{"formula": "hydroxylated α-Al2O3(1-102), with 4.1 terminal OH and 4.1 bridging OH per nm², after adsorbing 6.6 HF per nm²", "case": "in-plane supercell area: 1.22 nm2", "xc": "rev-vdW-DF2//r²SCAN+rVV10", "remark": "a rebuilt layer, which a real surface needn't reach; the starting surface has a lower form", "shift of the vacuum level from the unmodified surface, relative to the potential deep in the slab [eV]": 0.17}
{"formula": "otherwise H-terminated 3C-SiC(001)-(2×1) surface", "case": "reaction C2H4(g) → C2H4* (addition to dangling bonds; one C atom bonds to each site) at the two atoms of one dimer (bare Si and bare Si), 1.52 nm² simulation cell", "xc": "HSE06-D3(BJ)//r²SCAN+rVV10", "remark": "not checked against measurements; its electronic state is in doubt; one of the step's bonds has already formed", "E_ads before reaction (negative = bound) [eV]": -1.21}
{"formula": "Pca2_1 Hf0.5Zr0.5O2 (101) slab in vacuum (8 cation layers)", "case": "polar c axis, layer-by-layer Hf/Zr ordering, 3 adsorbed HF per face per 37 Å² surface unit cell", "xc": "r²SCAN+rVV10", "remark": "not checked against measurements; includes the effect of the field from its faces' net charge; the bare film is only metastable; it may have no barrier to the lower form; only metastable", "[E(slab + n HF) − E(bare slab) − n E(HF)]/n [eV]": -2.158}
{"formula": "hydroxylated monoclinic HfO2(-111), with 2.3 terminal OH and 2.3 bridging OH per nm²", "case": "C atom (in C4H12N2Zr; bonded to 3 H and N; one of 4 alike) of the adsorbed product of the step O-H* + O-Zr(NMe2)3* → (O)2Zr(NMe2)2* + HNMe2 (earlier: Zr(NMe2)4 binds at O-H and loses NMe2 as HNMe2), coverage 0.76 per nm²", "xc": "r²SCAN+rVV10", "remark": "the product may have lower forms", "shortest C-H bond distance [angstrom]": 1.09, "length of the longest carbon–hydrogen bond [angstrom]": 1.10, "C–N bond length [angstrom]": 1.45, "vertical position with respect to the top non-H surface atom prior to adsorption [angstrom]": 2.4}